compound	symmetry	system	theory	remark	mean electron mass [m_e]	observed
Nb2AgLiO6	R3	ε_biax = +3.6% in the (0001) plane, all other strains zero	DFT (PBE)	-	1.69	-
low quartz (silica)	-	uniaxial strain ε = -1% along [11-20]	DFT (PBE)	-	0.56	SiO2 (amorphous): electron mass 0.5 m_e (film, tunnelling effective mass, thermally grown thin oxide, Fowler-Nordheim tunnelling)
B2NP	P3m1	-	DFT (PBEsol)	-	0.41	-
ScGe2SbSe5	P3m1	-	DFT (LDA)	-	0.60	-
ordered Mg0.1Cd0.1Zn0.8Se	P3m1	biaxial ε∥ = +3%, (10-10) plane	DFT (PBEsol)	-	0.09	-
cubic potassium hexabromostannate	-	-	AM05	-	0.32	-
ordered Hf0.5Zr0.5O2	Pc	-	DFT (PBEsol)	-	1.86	-
monoclinic tungsten trioxide	P2_1/c	-	DFT (PBEsol)	doubtful	0.44	electron mass 0.9 m_e (298 K, approximate value)
Mg6CdSe2Te5	R3m	-	DFT (LDA)	-	0.16	-
Ge2SiN4	Cc	biaxial ε∥ = +3%, (100) plane	DFT (PBEsol)	-	0.27	-
Y2Tl2S3O	Pm	-	DFT (PBEsol)	-	0.65	-
Ta2BaLi2O7	I4/mmm	uniaxial strain ε = +0.75% along [110]	SCAN	-	0.45	-
CsLuC2O6	C2/c	+2% uniaxial strain along [100], other dimensions held	DFT (r2SCAN)	-	1.06	-
AlGaBN3	P3m1	-	DFT (PBEsol)	-	0.40	-
ordered CdS0.125Se0.875	Pm	-	DFT (LDA)	-	0.05	-
Ag5PS4Cl2	Amm2	biaxial ε∥ = +1.6%, (010) plane	DFT (PBE)	-	0.24	-
SnO2 (tin dioxide)	P4_2/nmc	-	DFT (LDA)	-	0.14	SnO2 (rutile, P42/mnm): electron mass 0.24 m_e
Li2SbBiO6	R3	-	RPBE	-	0.49	-
ordered InSe0.25S0.75	Pm	+1.2% shear, axes [001] and [010]	WC	doubtful: the k-points may have missed a band edge, or a crossing of bands	0.31	-
Ge2Ga2O5	P-3m1	at 1 gigapascals	rev-vdW-DF2	-	0.96	-
LaYO3	P3m1	-2.25% uniaxial strain along [1-100]	DFT (PBE)	doubtful: the k-points may have missed a band edge, or a crossing of bands	1.02	-
cubic perovskite barium zirconate	-	-	DFT (PBE)	-	0.50	-
lithium niobate-type zinc metagermanate	-	biaxial ε∥ = +2%, (10-10) plane	DFT (PBEsol)	-	0.21	-
BiSBr (bismuth sulfobromide)	-	two-dimensional crystal, in-plane εxx = εyy = -1.5%	DFT (PBEsol)	-	0.15	-
ordered Zr0.5Ti0.5O2	P-4m2	-	DFT (PBE)	doubtful	1.02	-
ScInN2	P3m1	-	DFT (PBEsol)	-	0.20	-
GeSi5N8	I-4	+3% biaxial strain in the (110) plane	GFN1-xTB (tight binding)	-	0.81	-
GeSi2O6	C2	-0.8% biaxial strain in the (100) plane	DFT (PBEsol)	-	0.52	-
ordered InGa0.5Al0.5O3	R3	-	DFT (r2SCAN)	-	0.26	-
ordered Ge0.25Si0.75O2	Cmmm	biaxial ε∥ = -0.8%, (001) plane	DFT (LDA)	-	0.50	-
ordered In0.2Al0.8Sb	R3m	-	DFT (PBEsol)	doubtful: two programs disagree under PBEsol	0.16	-
V6Na3N11	P4bm	-	r2SCAN+D3(BJ)	-	1.59	-